Calculated properties

We ran DFT-PBEsol on the band of the Ge-O stretch of O bonded to Ge and Mo (one mode per cell) at the reacting site after the step MoO2Cl2 → MoO2Cl* + Cl* on bare Ge(100), with buckled dimers (p(2×2)) (1.3 nm² cell) (remark: not checked against measurements; the product may have lower forms; rough, from few k-points) and found that its in-plane IR intensity per cell (x + y) is 310 km/mol.

When interstitial C in 2H-MoSe2 in P63/mmc is calculated with G0W0@r²SCAN + r²SCAN+rVV10 relaxation energies (remark: not converged with the cell's size; a lower state may be missing; a charge may not be stable; not checked against measurements), the charge-state transition level (+/0) referenced to the VBM is -0.02 eV.